Computed values

| Compound | System | Theory | Remark | Largest deviation of O from its ideal lattice site [Å] |
|---|---|---|---|---|
| (111)-oriented SrTiO3/BaTiO3 perovskite superlattice | 3 and 1 cation planes in turn, stress-free, space group Cm | r2SCAN+rVV10 | not checked against measurements | 0.04 |
| (111)-oriented SrTiO3/BaTiO3 perovskite superlattice | periodic 1/1 stack of cation planes, vanishing stress tensor, sp. gr. R3m | r2SCAN+rVV10 | not checked against measurements | 0.01 |
| Sn-doped SrTiO3 perovskite (2 Sn replacing Ti per 8 f.u.) | one quasi-random cell, stress-free, space group Cmc21 | r2SCAN+rVV10 | not checked against measurements; its symmetry isn't settled | 0.43 |
| anatase TiO2 co-doped with 2 Al and 2 Ta on Ti sites per 8 formula units | lowest in energy of the arrangements tried, cell shape and volume relaxed, space group C222 | r2SCAN+rVV10 | not checked against measurements | 0.05 |
| Ba-doped SrTiO3 perovskite (1 Ba replacing Sr per 4 f.u.) | (001) film at -2% biaxial strain, space group Cmm2 | r2SCAN+rVV10 | not checked against measurements; for one orientation of the dopants; its symmetry isn't settled | 0.05 |
| rutile TiO2 with 1 Al for Ti and 1 Ta for Ti in 8 formula units | lowest arrangement found, (110) film clamped to the lattice of IrO2, space group Cm | r2SCAN+rVV10 | not checked against measurements; for one orientation of the dopants | 0.08 |
| perovskite SrTiO3 supercell of 4 formula units with 2 Sr replaced by Nd and another 1 Sr removed | most stable of the configurations tested, unstressed, monoclinic Cm | r2SCAN+rVV10 | not checked against measurements | 0.44 |
| Ba-doped SrTiO3 perovskite (3 Ba replacing Sr per 4 f.u.) | lowest arrangement found, (001) film at -3% biaxial strain, space group P4mm | r2SCAN+rVV10 | not checked against measurements; for one orientation of the dopants | 0.06 |
| anatase TiO2 with 1 Al for Ti and 1 Ta for Ti in 16 formula units | lowest arrangement found, stress-free, space group Pmm2 | r2SCAN+rVV10 | not checked against measurements | 0.07 |
| Ba-doped SrTiO3 perovskite (1 Ba replacing Sr per 8 f.u.) | SG R3m, σij = 0 | r2SCAN+rVV10 | not checked against measurements | 0.04 |
| Ca-doped SrTiO3 perovskite (5 Ca replacing Sr per 8 f.u.) | one quasi-random cell, stress-free, space group Pm | r2SCAN+rVV10 | not checked against measurements | 0.43 |
| anatase TiO2 co-doped with 2 Sc and 1 Mo on Ti sites per 16 formula units | lowest-energy configuration found, relaxed to zero stress, space group P-4m2 | r2SCAN+rVV10 | not checked against measurements | 0.13 |